DFT results

crystal & symmetry & case & method & remark & result \\
\hline
reaction of H$_2$F$_3$⁻ with Si(OH)$_2$-O in the Si(OH)$_2$O(SiH$_2$O)$_3$ ring (cluster model of SiO$_2$) in aqueous solution, breaking the Si-O bond & - & plus 3 explicit H2O, etchant conc. 1 M, proceeding associatively & ωB97M-V/C-PCM//B3LYP-D4 & this method missed its lab check & Gibbs free energy barrier at 25 °C (largest rise from the reactants or any preceding minimum) 49.4 kJ mol⁻¹; decadic logarithm of the Eyring–Polanyi rate per bond in s⁻¹ at 25 °C with etchant at 1 mol dm⁻³ 4.1 \\
ZnInGaO4 & R3m & V on In's site, ordered model, charge +1, 1 unpaired electron, no free-carrier scattering, 1e20 defects/cm³, averaged over directions & PBEsol (partly with r2SCAN force constants) + T-matrix and Boltzmann transport & the same calculation in r2SCAN missed its lab check on dopants that give free carriers; the defect's scattering is probably a little low; leaves out scattering by the defect's spin or reorientation; the change in the bonds probably reaches beyond the atoms calculated; the real, disordered material conducts heat much less well; sensitive to a small gap between the defect's levels & phononic thermal conductivity k$_{ph}$ at 200 K 30.4 W/(m K); phononic thermal conductivity k$_{ph}$ at 400 K 13.8 W/(m K); phononic thermal conductivity k$_{ph}$ at 600 K 9.07 W/(m K) \\
free-standing TiO$_2$(110) thin film (rutile, P42/mnm, 6 cation layers) & - & unpassivated slab, 2×1 in-plane supercell, 1 Ge in place of Ti per 38 Å², dopants mid-slab & r2SCAN+rVV10 & not checked against measurements; the k-mesh can miss a band edge & E$_{vac}$ − E$_{VBM}$ averaged over both surfaces 7.61 eV; electron affinity χ (two-surface average) 5.33 eV; computed electronic band gap (counting any surface states) 2.3 eV \\
amorphous gallium-zinc oxide (1:5 Ga:Zn) & - & Zn atom (neighbours O at 1.95, 1.97 and 1.98 Å; H at 1.68 Å; nearest metal Zn at 2.96 Å; 1.68 Å from the defect) at an O vacancy holding one H (charge 0; as H on metal; the missing O was bonded to 4 Zn; nearest metals Zn at 2.0 Å, Zn at 2.0 Å, Zn at 2.1 Å, Zn at 2.3 Å and Zn at 3.5 Å) & LAK on r2SCAN geometries & not checked against measurements; a learned potential made the glass; it may ionize in a larger cell; the isotropic part lacks core polarization; this form is never the stable one in HSE06 & isotropic HFCC of ⁶⁷Zn 28.3 MHz; ⁶⁷Zn hyperfine tensor eigenvalue closest to zero 26.4 MHz; intermediate-magnitude principal value of the ⁶⁷Zn hyperfine tensor 26.6 MHz; largest-magnitude principal component of the zinc-67 hyperfine interaction 32.0 MHz \\